Computed values

We ran GGA-PBEsol on Al4CuRu (space group R-3m) and found that its near-Fermi-level density of states (DOS, window half-width ≈ 0.2 eV) is 0.376 states/eV per atom.
We ran r2SCAN+D3(BJ)-ATM on a nanosheet of Se4TaW (space group C2/m) (number of layers: 2) and found that its near-Fermi-level density of states (DOS, window half-width ≈ 0.2 eV) is 0.495 states/eV per atom.
When the (100) surface plane of ordered W0.5Mo0.5Si2 (space group C2/m) (7.8 Å thick film) is calculated with GGA-PBE, the near-Fermi-level density of states (DOS, window half-width ≈ 0.2 eV) is 0.485 states/eV per atom.
We ran PW91 on the (110) surface of rock-salt TiN (space group Fm-3m) (10.4 Å film) and found that its near-Fermi-level density of states (DOS, window half-width ≈ 0.2 eV) is 0.458 states/eV per atom.
When a (001) film of PdAl (about 7 Å thick) is calculated with WC, the near-Fermi-level density of states (DOS, window half-width ≈ 0.2 eV) is 0.316 states/eV per atom.
We ran r²SCAN on the (110) surface plane of CuO2Pt (space group Pmna) (6.6 Å thick film) and found that its near-Fermi-level density of states (DOS, window half-width ≈ 0.2 eV) is 0.692 states/eV per atom.
When N3Nb2 (space group P-3m1) is calculated with rev-vdW-DF2, the near-Fermi-level density of states (DOS, window half-width ≈ 0.2 eV) is 0.366 states/eV per atom.
When the (001) surface plane of Al12Ta (space group Im-3) (7.7 Å thick film) is calculated with GGA-PBEsol, the near-Fermi-level density of states (DOS, window half-width ≈ 0.2 eV) is 0.404 states/eV per atom.
When the (010) surface plane of GeNiPtSi (space group P2_1/m) (5.4 Å thick film) is calculated with GGA-PBEsol, the near-Fermi-level density of states (DOS, window half-width ≈ 0.2 eV) is 0.574 states/eV per atom.
When the (10-10) surface of Os (space group P63/mmc) (11.8 Å film) is calculated with r²SCAN, the near-Fermi-level density of states (DOS, window half-width ≈ 0.2 eV) is 0.825 states/eV per atom.
We ran GGA-PBE on the (10-10) surface of Cu2Al3 (space group P-3m1) (14.4 Å film) (remark: doubtful: the k-mesh, or the interpolation on it, may be too coarse) and found that its near-Fermi-level density of states (DOS, window half-width ≈ 0.2 eV) is 0.330 states/eV per atom.
When the (101) surface of ThCr2Si2-type BaRu2As2 (space group I4/mmm) (11.8 Å film) is calculated with GGA-PBEsol, the near-Fermi-level density of states (DOS, window half-width ≈ 0.2 eV) is 0.668 states/eV per atom.
We ran rVV10 on the (110) surface of Ru2GeSi (space group P4/mmm) (6.3 Å film) and found that its near-Fermi-level density of states (DOS, window half-width ≈ 0.2 eV) is 0.589 states/eV per atom.
When the (11-20) surface plane of Al4Li5 (space group P-3m1) (8.9 Å thick film) is calculated with PBE+D3(BJ), the near-Fermi-level density of states (DOS, window half-width ≈ 0.2 eV) is 0.336 states/eV per atom.
We ran GGA-PBE on Li2PdAl (space group F-43m) and found that its near-Fermi-level density of states (DOS, window half-width ≈ 0.2 eV) is 0.375 states/eV per atom and its Fermi-surface average of v_F is 8.366 10⁵ m/s.
When the (001) surface plane of IrNbSi (space group Pnma) (10.9 Å thick film) is calculated with GGA-PBEsol, the near-Fermi-level density of states (DOS, window half-width ≈ 0.2 eV) is 0.712 states/eV per atom.
When the (001) surface plane of face-centered cubic Li (6.5 Å thick film) is calculated with revPBE, the near-Fermi-level density of states (DOS, window half-width ≈ 0.2 eV) is 0.606 states/eV per atom.
We ran GGA-PBEsol on a (110) slab of BiNa (film thickness ~12 Å, {100}-oriented with respect to the parent cubic axes, Li in place of the outermost Na) (remark: doubtful) and found that its near-Fermi-level density of states (DOS, window half-width ≈ 0.2 eV) is 0.613 states/eV per atom.
We ran rev-vdW-DF2 on TiOBr (space group Pmmn) and found that its near-Fermi-level density of states (DOS, window half-width ≈ 0.2 eV) is 0.550 states/eV per atom.
We ran r2SCAN+rVV10 on MoSe2Te2Zr (space group Pm) and found that its near-Fermi-level density of states (DOS, window half-width ≈ 0.2 eV) is 0.534 states/eV per atom.
We ran LDA on the (001) surface plane of rock-salt InTe (15.7 Å thick film) and found that its near-Fermi-level density of states (DOS, window half-width ≈ 0.2 eV) is 0.491 states/eV per atom.
When the (111) surface plane of B6La (space group Pm-3m) (9.5 Å thick film) is calculated with r2SCAN+rVV10, the near-Fermi-level density of states (DOS, window half-width ≈ 0.2 eV) is 0.077 states/eV per atom.
When the (11-20) surface of ZrTiN2 (space group R-3m) (9.3 Å film) is calculated with r²SCAN (remark: doubtful), the near-Fermi-level density of states (DOS, window half-width ≈ 0.2 eV) is 0.362 states/eV per atom.
When the (10-10) surface of dhcp Al (space group P63/mmc) (4.9 Å film) is calculated with r²SCAN (remark: doubtful), the near-Fermi-level density of states (DOS, window half-width ≈ 0.2 eV) is 0.410 states/eV per atom.